Simulation summary

Y6RuGa2 (space group P-62m, no. 189), (10-10) surface, 13.4 Å thin film; HSE; density of electronic states g(E) within roughly 0.2 eV on either side of the Fermi level: 0.704 states/eV per atom
PdNi4 (space group I4/mmm, no. 139), (101) surface, 10.1 Å thin film; HISS (remark: doubtful: the cells may be in different spin or electronic states, so their differences needn't come from the stated change); magnetization M: 0.79 μ_B/atom
NpCuPO (space group P4/nmm, no. 129), neutral antisite copper on the phosphorus sublattice, 32-site supercell; GGA-PBEsol; density of electronic states g(E) within roughly 0.4 eV on either side of the Fermi level: 1.305 states/eV per atom; spin polarization near the Fermi level: 91.32 %; net spin magnetisation per cell: 25.99 μB; highest spin moment of any atom: 2.763 μB
paratellurite (TeO2), tungsten substituting for tellurium, 1 in every 8 substituted; LDA (remark: doubtful: it includes the strain energy of another functional's geometry); ΔE_sub: -0.71 eV
Co6Pd (space group I4/mmm, no. 139); vdW-DF (remark: doubtful: it includes the strain energy of another functional's geometry); formation energy per atom: 0.07 eV atom⁻¹
Ca2Co4Ge3P (space group P4mm, no. 99); GGA-PBEsol; c13: 82.25 GPa; c33: 158.6 GPa; c44: 79.57 GPa; highest spin moment of any atom: 0.235 μB; Voigt-Reuss-Hill Poisson ratio ν_VRH: 0.245
RuSbS (space group P21); GGA-PBEsol; direction-averaged hole mass m_h (harmonic mean): 0.634 m_e
TiMo5IrAg (space group Pmm2, no. 25), platinum substituting for silver, 1 in every 4 substituted; r²SCAN; ΔE_sub: -2.30 eV